Computed values

According to PET-OMat-S (machine-learned potential), NbAlN2 (P3m1) has a volume of 12.0 Å³ per atom. At the RPBE level, B2AsSb (R3m, rhombohedral) (+1.5% uniaxial strain along [0001]) shows a volume of 16.7 Å³ per atom.